Calculated properties

4H-SiC (space group P63mc), C-site Gd, 4H polytype, quasi-cubic (k) C site, charge +2, 1 unpaired electron, Gd relaxed off the site by r2SCAN -> Gd displacement from the ideal lattice site 0.98 Å